Calculated properties

compound, case, functional, remark, result
uncovered (110) face of tungsten, "surface W atom (bonded to 10 W, and to C of the adsorbate; 0.1 Å above the adsorbate-free surface's top heavy atom) beside intact adsorbed pyridine, θ = 0.88 nm⁻²", RPBE ΔSCF on r²SCAN+rVV10 geometries, "its lab check passed, but had no case like this", Fermi-referenced W 4f7/2 XPS binding energy calibrated to a single measured peak 31.30 eV; binding energy offset of the tungsten 4f7/2 photoemission peak from the substrate's own peak -0.09 eV
bare amorphous HfO2 surface, "reaction BuSH → SBu* + H* (by S-H scission; BuSH = butanethiol), surface cell area 1.19 nm², p = 10 Pa", transition-state theory on ωB97M-V//r²SCAN+rVV10, r2SCAN+rVV10 missed its lab check on sticking probabilities; no saddle was found; one patch of a glass that a learned potential made, "log10 of the forward rate per site in s⁻¹ at 250 °C, ignoring the reverse reaction 4.4"
amorphous In-Ga-Zn-O (In:Ga:Zn = 2:3:1), "O atom (bonded to 3 Ga; 3.66 Å from the defect) at interstitial H (charge -1; as H on metal; nearest metals In at 1.8 Å, Ga at 1.8 Å, Zn at 2.8 Å, Ga at 3.0 Å and In at 3.1 Å)", DFT-r2SCAN, such values missed their lab check; a learned potential made the glass; usually not the lowest form at this charge, ¹⁷O NMR quadrupolar coupling parameter C_Q 5.09 MHz; η (EFG) 0.68
the reaction CH3CHCH2* → CH3CHCH* + H* on Cu(111), -, RPBE//rev-vdW-DF2, not checked against measurements, reaction energy with each species adsorbed separately 0.65 eV